[HSE06 ΔSCF on r²SCAN geometries] quartz (SiO2) (space group No. 154), C-Cu pair (C_Si–Cu_i), charge +1, atom: Cu with 4 O at 2.06 to 2.14 Å and 1 C at 2.66 Å, part of the defect (remark: such values missed their lab check, which had only other elements): core-level Cu 2p binding-energy shift (relative to interstitial Cu at charge +1) = -0.48 eV